With PBE, we obtain for a hexagonal-diamond Ge(0001) slab (P63/mmc, hexagonal) (13.2-Å-thick slab passivated with hydrogen) (remark: doubtful: the gap is so narrow that the bands may be crossed or inverted) a computed lowest direct band-gap energy E_dir of 0.138 eV.
With PET-OMAD-S (machine-learned potential), we obtain for an ordered Ge0.5Si0.5O2(010) slab (Pc, monoclinic) (slab thickness = 10.2 Å) a surface energy per unit area of 1.28 J/m2.
Calculations on Hf3ZrMo2N6 (R3) with r2SCAN yield a cell length a of 5.245 Å and a c lattice constant of 17.21 Å.
Calculations on FeAlF5 (Immm, orthorhombic) with PBE yield a maximum local spin moment of 3.335 μB.